HSE06 on r2SCAN geometries predicts that an O atom (neighbours Ga at 1.82 Å (which has 3 O), Zn at 1.99 Å (4 O), Zn at 2.12 Å (4 O), In at 2.28 Å (6 O); 3.05 Å from the defect) at an O vacancy (charge +1; the missing O was bonded to 1 In and 2 Ga; nearest metals Ga at 1.8 Å, In at 2.3 Å, Ga at 3.0 Å, Zn at 3.1 Å and Ga at 3.4 Å) in amorphous indium gallium zinc oxide with an atomic ratio of In:Ga:Zn = 1:1:2 (remark: a learned potential made the glass; it may ionize in a larger cell; this form is never the stable one in HSE06) has a spin-up minus spin-down s-electron count in the atomic PAW sphere of 0.006 electrons and a p-projected spin density integrated over the atomic PAW sphere of 0.031 electrons.

LAK on r2SCAN geometries predicts that an O atom (neighbours Ga at 1.87 Å (which has 3 O), Ga at 1.94 Å (4 O), In at 2.04 Å (4 O); 2.58 Å from the defect) at an O vacancy (charge +1; the missing O was bonded to 1 In and 2 Ga; nearest metals Ga at 1.8 Å, Ga at 1.9 Å, In at 2.3 Å, In at 3.5 Å and Ga at 3.6 Å) in amorphous indium gallium oxide with an atomic In:Ga ratio of 1:1 (remark: a learned potential made the glass; this form is never the stable one in HSE06) has a spin-up minus spin-down s-electron count in the atomic PAW sphere of 0.007 electrons and a p-projected spin density integrated over the atomic PAW sphere of 0.063 electrons.